Task: estimate the LAK on r2SCAN geometries result for a Ga atom (bonded to 4 O; 3.40 Å from the defect) at an O vacancy with one H 2.9 Å away (charge -1; as H on metal; the missing O was bonded to 3 Ga; the metals nearest to the vacant site are Ga at 1.6 Å, Ga at 1.6 Å, Ga at 2.1 Å, Ga at 3.4 Å and Ga at 3.4 Å) in amorphous Ga-Zn oxide (Ga:Zn = 5:1) (remark: such values missed their lab check; a learned potential made the glass; metals trap two of the electrons).
Answer: C_Q (e²qQ/h) of ⁷¹Ga 15.3 MHz

Q: What does rev-vdW-DF2 give for the reaction Al(N(CH3)2)2(MeCp)* → Al(N(CH3)2)(MeCp)* + N(CH3)2* on Al-terminated D023-ZrAl3(110)?
A: The r(Al···N) of the scissile bond in the transition structure is 2.89 Å, the imaginary frequency of the transition state (magnitude, rigid slab) is 110 cm⁻¹, the q_ads(TS), net Bader charge is -1.39 e and the zero-point energy contribution to the forward activation barrier is -0.05 eV.

Task: estimate the r2SCAN+rVV10 result for the etch step *Ga + *AsH2 + HF(g) → *Ga-F + AsH3(g) (HF turning AsH2 into AsH3; once the site has reacted with 2 HF) on bare GaAs(110) (1.35 nm² cell) (remark: charges from the smooth valence density).
Answer: Bader charge of the reacting As atom at the transition state 0.34 e, Bader charge of the reacting F atom at the transition state -0.73 e and Bader charge of the reacting H atom at the transition state 0.32 e

Task: estimate the DFT-r2SCAN result for interstitial H paired with Mg replacing Al in corundum (Al2O3) (M_tot = 0 μ_B at q = 0, M_tot = 1 μ_B at q = -1, metastable state at q = 0) (remark: one charge is never the lowest (negative U); other motions may carry the capture; one vibration describes it poorly; from an extrapolated curve; such barriers missed their lab check, and real ones can be far lower).
Answer: Marcus activation energy for hole capture by the defect in charge state -1 0.11 eV

Q: What does DFT-r2SCAN give for V_O with 2 F added near the interface of Al2O3 on As-terminated In0.5Ga0.5As(001) (1.0 Å into amorphous Al2O3 from interface 1, the upper As-terminated In0.5Ga0.5As(001) face against Al2O3) (remark: one site in one model; includes a wider rearrangement of the stack; not checked against measurements)?
A: The energy required to remove 2 F as free atoms, with the charge staying at 0 is 11.45 eV, the energy to remove 2 F atoms to the free-atom limit, Fermi level at the top of the In0.5Ga0.5As valence band is 11.45 eV, the E_b relative to 2 isolated F atoms (E_b > 0 if bound), E_F at midgap of In0.5Ga0.5As is 11.45 eV and the binding energy relative to 2 free F atoms (positive if bound), Fermi level at the CBM of In0.5Ga0.5As is 11.45 eV.

Q: What does PBEsol + Kubo-Greenwood give for randomly distributed substitutional Zn on Ir sites in Ir (Fm-3m) (defect-to-lattice-site ratio 2.9:100, frozen ions, orientationally averaged)?
A: The residual resistivity ρ_0 is 11.3 μΩ cm and the ρ_res/c (c = defect concentration) is 3.9 μΩ cm per % of sites.

Q: What does r2SCAN+rVV10 give for m-phase HfO2 (P21/c) containing scandium at 9.38% and vanadium at 9.38% of all cations (σ = 0, single SQS configuration, Hf26Sc3V3O64)?
A: The effective number of nearest neighbors of Sc is 6.1, the average bond length of Sc is 2.124 Å, the effective number of nearest neighbors of Hf is 6.5, the average bond length of Hf is 2.115 Å, the effective number of nearest neighbors of V is 4.5 and the average bond length of V is 1.828 Å.

Q: What does DFT-HSE06 give for interstitial hydrogen in amorphous indium tin oxide (In:Sn = 9:1) (N = 153 atoms, sample 6) (remark: a learned potential made the glass; not checked against measurements; the RPA puts such levels lower in energy)?
A: The +1/-1 charge-state transition level measured downward from the CBM (each charge at its preferred site, non-hydride configurations excluded at -1) is -1.57 eV and the thermodynamic (+1/-1) level measured downwards from the conduction band minimum, with the site optimized separately for each charge state is -1.09 eV.

Q: What does a mean-field microkinetic model on rev-vdW-DF2 (worse than guessing on published processes) give for the MoSi2 film grown by thermal ALD from successive MoF6, SiHCl3 and H2 exposures, in that order, on Si-terminated tetragonal-phase MoSi2(112) (doses: 10 Pa for 2 s then 100 Pa for 10 s then 100 Pa for 10 s, with 5 s purges) (remark: this model missed its lab check; saturation is unsure, as dense layers rebuild the surface; no growth of MoSi2; that may be false, as this functional puts deposition too far uphill)?
A: The net Mo gain per ALD cycle at a substrate temperature of 100 °C is 0.00 atoms/nm², the net Si gain per ALD cycle at a substrate temperature of 100 °C is -0.031 atoms/nm², the net Mo gain per ALD cycle at a substrate temperature of 300 °C is 0.00 atoms/nm², the net Si gain per ALD cycle at a substrate temperature of 300 °C is -0.010 atoms/nm² and the net Mo gain per ALD cycle at a substrate temperature of 400 °C is 0.013 atoms/nm².

Q: What does r2SCAN+rVV10 give for the band of the bend of OH bonded to two Zn (mixed with the bend of OH bonded to Al and In; bend of OH bonded to Ga; the higher in wavenumber of 2 such; one mode per cell) at the reacting site before the step O-AlCl2* + H2O → O-AlCl(OH)* + HCl (earlier: AlCl3 monomer binds at O-H and loses Cl as HCl) on InGaZnO4 (amorphous, surface OH: 6.9 nm⁻²) (A_cell = 1.2 nm²) (remark: not checked against measurements; one small patch, and a learned potential made the glass)?
A: The out-of-plane IR intensity per cell is 3.8 km/mol.

Task: estimate the r2SCAN molecular dynamics result for the Si PKA in SiO2 (low-quartz structure, supercell of 180 atoms at 0 K, struck atom bound to 4 O and launched with 35.7 eV along [-0.06 -0.94 1 0.29], 48° from the vector to a bonded atom, O at forward distance 1.1 Å and lateral offset 1.2 Å, one simulation).
Answer: PKA displacement magnitude Δr(t = 37.63 fs) 3.71 Å, PKA displacement magnitude Δr(t = 55.69 fs) 4.39 Å, PKA displacement magnitude Δr(t = 81.59 fs) 5.03 Å, PKA displacement magnitude Δr(t = 122.85 fs) 5.27 Å, PKA displacement magnitude Δr(t = 186.17 fs) 4.07 Å and PKA displacement magnitude Δr(t = 275.55 fs) 3.11 Å

Task: estimate the DFT-r2SCAN result for an In atom (bonded to 6 O; 3.62 Å from the defect) at an O vacancy holding two H (charge 0; as two H on metals; the missing O was bonded to 1 In and 2 Ga; nearest metals Ga at 2.0 Å, Ga at 2.1 Å, In at 2.4 Å, In at 2.9 Å and Ga at 3.6 Å) in amorphous In-Ga-O with In:Ga = 2:1 (remark: such values missed their lab check, which had only other elements; a learned potential made the glass; the sign means little, as η is near 1).
Answer: ¹¹⁵In nuclear quadrupole coupling constant (C_Q) -233 MHz and EFG asymmetry parameter η 0.94

Q: What does DFT-HSE06 give for a native N interstitial paired with Ge replacing Al in wurtzite AlN (charge +1, spin 1/2, about Cs symmetry, nucleus: Al with 5 N at 1.91 to 2.22 Å, 3.22 Å from the atom with the most spin)?
A: The ²⁷Al C_Q is -5.17 MHz, the EFG asymmetry parameter η is 0.36, the net unpaired spin inside the atomic Voronoi polyhedron is -0.003 electrons, the local s-channel spin population (PAW-sphere projection) is -0.001 electrons, the PAW-sphere p spin population of the atom is -0.001 electrons and the integrated d spin density inside the atomic PAW sphere is -0.001 electrons.

Task: estimate the PBEsol on HSE06 geometries result for interstitial Cu paired with N replacing O in m-HfO2 (charge -1, spin 1/2, on the O site with 4 Hf at a mean 2.20 Å, about C1 symmetry, nucleus: O with 4 Hf at 2.11 to 2.29 Å, 2.87 Å from the atom with the most spin) (remark: this charge is never the stable one).
Answer: a_iso(¹⁷O) -10.1 MHz, ¹⁷O dipolar hyperfine coupling T (A∥ = a_iso + 2T) -7.18 MHz, nuclear quadrupole coupling constant of ¹⁷O -0.40 MHz and net unpaired spin inside the atomic Voronoi polyhedron 0.063 electrons

Task: estimate the RPBE//rev-vdW-DF2 result for SiH3SiH2SiH2 on Si-terminated CoSi2(111) with a preadsorbed CO density of 3.6 × 10¹⁴ cm⁻² (lateral cell area: 1.12 nm²) (remark: the same calculation in rev-vdW-DF2 missed its lab check on clean surfaces; a pose with a barely broken bond is lower; an adsorbed state may be short-lived).
Answer: adsorption energy difference from the bare surface (positive if weaker) 0.46 eV

Task: estimate the r2SCAN on HSE06 geometries result for Nb on Zr's site in monoclinic ZrO2 (P21/c) (charge -1, spin 1, about C1 symmetry, nucleus: O with 3 Zr at 2.14 to 2.22 Å and 1 Nb at 2.27 Å, 2.27 Å from the atom with the most spin) (remark: in a test radical the isotropic part was over 25% off the all-electron value).
Answer: a_iso(¹⁷O) -0.88 MHz and ¹⁷O dipolar hyperfine coupling T (A∥ = a_iso + 2T) 0.85 MHz